Task: estimate the DFT-r2SCAN result for Al2GeMgN4 (I-42m).
Answer: elastic constant C33 255.5 GPa, elastic constant C44 169.3 GPa, Poisson's ratio (Hill average) 0.258, longitudinal speed of sound in a polycrystal 9.297 km/s, transverse speed of sound in a polycrystal 5.312 km/s and elastic Debye temperature 789.5 K

Q: What does DFT-r2SCAN give for HfPd3Se6Te2 (P1)?
A: The density is 7.181 g/cm³, the mean distance to the nearest neighbour is 2.557 Å, the lattice constant a is 6.783 Å, the lattice constant b is 6.954 Å, the lattice constant c is 7.556 Å and the mean distance from the Hf site to its 6 nearest neighbours is 2.709 Å.

Q: What does DFT-r2SCAN give for Ga6InP4Sb3 (Cm) (+1% uniaxial strain along [010])?
A: The volume is 24.5 Å³/atom.

Task: estimate the GLLB-SC result for CdCs4Ge2Zn (C2/m) (-1.5% biaxial strain in the (001) plane).
Answer: theoretical band gap 1.29 eV

Measurements on Lu2O3 (Ia-3) find a refractive index of 1.9349 (at 589 nm).
Q: What does DFT-HSE06 give for Lu2O3 (Cmcm)?
A: The onset of strong absorption (10 per μm) is 5.361 eV, the reflectance at 589 nm is 11.65 %, the refractive index at 589 nm is 2.037, the extinction coefficient at 589 nm is 0.000, the refractive index at 193 nm is 2.427 and the extinction coefficient at 193 nm is 0.260.

Task: estimate the TM result for CaRhF6 (R-3m).
Answer: density of states within about 0.2 eV of the Fermi level 0.592 states/eV per atom, spin polarisation near the Fermi level -99.51 % and largest spin moment on one atom 0.637 μB

Task: estimate the DFT-PBEsol result for Ba2LuO6W (C2/m) (on the lattice of Ca2LuWO6).
Answer: theoretical band gap 0.00 eV

Task: estimate the HSE06+D3(BJ) result for Se2W5 (I4/mmm) (remark: without LO-TO splitting).
Answer: highest zone-center phonon frequency 232 cm-1

Q: What does DFT-r2SCAN give for AlIn5N7Y (R3m) (-1% biaxial strain in the (0001) plane)?
A: The volume is 12.1 Å³/atom.

Task: estimate the DFT-r2SCAN result for Br6PdSr (R-3).
Answer: volume 30.7 Å³/atom

Task: estimate the vdW-DF3-opt2 result for Ba2BO3Br (P321).
Answer: volume 24.6 Å³/atom

Q: What does r2SCAN+D3(BJ) give for TiSe3 (Cmcm)?
A: The volume is 21.8 Å³/atom.